LaNbO4 in I41/a was studied in r²SCAN, where its mean electron mass equals 3.60 m_e.

Within r²SCAN+rVV10, LiTl₃U₃S₈ in R3̄m, #166 is found to have a mean electron mass of 4.40 m_e.

Within r²SCAN+rVV10, BaSrZnTe3 in Pnma is found to have a mean electron mass of 0.41 m_e.

Within r²SCAN+U, Ca₂CrRuO₆ in C2/m, #12 is found to have a mean electron mass of 1.30 m_e.

Within r²SCAN+U+rVV10, TlVBr₂F in P4/mmm, #123 is found to have a mean electron mass of 0.26 m_e.

Within r²SCAN+U, Rb₃CrV₂O₈ in P3̄m1, #164 is found to have a mean electron mass of 3.20 m_e.

Within r²SCAN+rVV10, NaC₁₀NF₁₄ in P1̄, #2 is found to have a mean electron mass of 1.20 m_e.

Na₂LiMn(CO₃)(PO₄) in P2₁/m, #11 was studied in r²SCAN+U, where its mean electron mass equals 0.59 m_e.

Within r²SCAN, rhombohedral cadmium uranate is found to have a mean electron mass of 3.80 m_e.

Within r²SCAN, RbMgAlF₆ in Imma, #74 is found to have a mean electron mass of 0.54 m_e.

Within r²SCAN, SrDyIO₆ in P3̄1c, #163 is found to have a mean electron mass of 0.71 m_e.

Within r²SCAN+rVV10, Na3Sr2YbSb2As in Amm2 is found to have a mean electron mass of 0.26 m_e.

BaPuBr6 in R-3 was studied in r²SCAN+rVV10, where its mean electron mass equals 15.00 m_e.

C₂₀H₂₀N₂O₈ in P1̄, #2 was studied in r²SCAN+rVV10, where its mean electron mass equals 3.60 m_e.

SrCaNBr in R3m was studied in r²SCAN, where its mean electron mass equals 0.58 m_e.

Ba₃Fe₂Ta₆O₂₁ in C2/c, #15 was studied in r²SCAN+U, where its mean electron mass equals 3.50 m_e.

CaGdO(BO3) in Pnma was studied in r²SCAN, where its mean electron mass equals 0.66 m_e.

LiY5Mo2O12 in Cm was studied in r²SCAN+U, where its mean electron mass equals 17.00 m_e.

Ca₂B₆O₁₁ (dicalcium hexaborate) in P2₁/c, #14 was studied in r²SCAN, where its mean electron mass equals 0.68 m_e.

Within r²SCAN+U, Hg₂MnF₈ in C2/m, #12 is found to have a mean electron mass of 2.40 m_e.

YRhO₃ in Cmcm, #63 was studied in r²SCAN, where its mean electron mass equals 1.60 m_e.

Within r²SCAN+U, Sr₃CaMnO₆ in R3̄c, #167 is found to have a mean electron mass of 6.10 m_e.

Na₃AlSe₃ in P2₁/c, #14 was studied in r²SCAN+rVV10, where its mean electron mass equals 0.26 m_e.

Within r²SCAN, clinopyroxene NaInGe₂O₆ is found to have a mean electron mass of 0.34 m_e.